Calculated properties

When TaWMo2Si8 (space group Cmm2) (at 1.5 GPa) is calculated with r2SCAN+rVV10, the volume is 13.5 Å³/atom.
When cubic Co5C8 (space group F-43m) is calculated with LDA, the computed band gap is 0.00 eV.
When tetragonal Sr2PdMgO4 (space group P4/mmm) is calculated with PBEsol, the energy of formation is -1.78 eV/atom.
When monoclinic InGa2Al3N6 (space group Cm) (+1.2% biaxial strain in the (010) plane) is calculated with PBE, the energy relative to the unstrained cell is 3.656 meV/atom and the mean in-plane stress, positive in tension is 4.215 GPa.
We ran PBE on orthorhombic Hf11VO24 (space group Pmm2) and found that its volume is 11.3 Å³/atom.
When gamma-vanadium dihydride is calculated with WC, the bulk modulus is 195 GPa.
We ran PBE on δ′-LiAl3 (space group Pm-3m) and found that its volume is 16.3 Å³/atom.
We ran LDA on trigonal ordered In0.5Al0.5As0.5Sb0.5 (space group P3m1) and found that its energy of formation is -0.20 eV/atom.